Calculated properties

Q: What does CCSD(T) with measured sublimation enthalpies and rev-vdW-DF2's formation energy of the solid give for the reaction WO2Cl2(g) + 5/3 Si3H8(g) → WSi2(s) + SiCl2(g) + 2 SiO(g) + 20/3 H2(g)?
A: The enthalpy change of the reaction at 298 K is 0.96 eV.

Q: What does DD-PBE0 on HSE06 geometries give for the Os_Zr defect in monoclinic zirconium oxide (P21/c, no. 14) (charge +1, spin 3/2, about C1 symmetry, nucleus: Zr with 7 O at 2.04 to 2.35 Å, 3.38 Å from the atom with the most spin)?
A: The atomic spin population (Voronoi partitioning) is 0.008 electrons.

Q: What does G0W0@ωB97X-D3(BJ)//ωB97X-D3(BJ) give for gaseous BCl2(NHMe) (name: dichloro(methylamino)borane) (remark: not checked against measurements)?
A: The ionisation energy of occupied level 12, counted from the highest, degenerate levels grouped is 22.9 eV, the ionisation energy of occupied level 13, counted from the highest, degenerate levels grouped is 25.1 eV, the ionisation energy of occupied level 14, counted from the highest, degenerate levels grouped is 25.9 eV and the ionisation energy of occupied level 15, counted from the highest, degenerate levels grouped is 28.7 eV.

Task: estimate the hybrid DFT (HSE06) result for a Ga vacancy near the SiO2/GaN interface, polar faces (GaN side of interface 1, the Ga-face (0001) of GaN facing SiO2, 3.3 Å in, 4 N neighbours) (remark: one site in one model; this method missed its lab check; includes rebonding).
Answer: optical (vertical) defect level for charge 0 → -1, referenced to the valence band edge of GaN 1.85 eV, relaxation energy after the vertical transition from charge 0 to -1 0.75 eV, optical (vertical) defect level for charge -1 → 0, referenced to the valence band edge of GaN 0.42 eV, relaxation energy after the vertical transition from charge -1 to 0 0.68 eV and mass-weighted displacement ΔQ between charge states 0 and -1 8.9 amu^½ Å